formula	symmetry	system	theory	remark	defect formation energy [eV]
Ir₃CuAl₄	P4/mmm	neutral Ir vacancy (VIr) (site 2 of 2), 32-atom supercell, referenced to the pure elements	SOGGA	doubtful: it includes the strain energy of another functional's geometry	1.9